{"formula": "tetragonal ordered Hf0.5Zr0.5O2", "sg": "P-4m2", "case": "at p = 12 GPa", "xc": "PET-OMat-S (machine-learned potential)", "remark": "without LO-TO splitting", "highest optical phonon frequency at Γ [cm-1]": 684}
{"formula": "tetragonal CCrNZr", "sg": "P4/mmm", "xc": "DFT (PBEsol)", "remark": "without LO-TO splitting", "highest optical phonon frequency at Γ [cm-1]": 660}
{"formula": "rorisite (CaClF)", "sg": "P4/nmm", "xc": "SevenNet-l3i5 (machine-learned potential)", "remark": "without LO-TO splitting", "highest optical phonon frequency at Γ [cm-1]": 326}
{"formula": "monoclinic AlN6Sc2Y3", "sg": "P2/m", "xc": "PET-OMat-S (machine-learned potential)", "remark": "without LO-TO splitting", "highest optical phonon frequency at Γ [cm-1]": 618}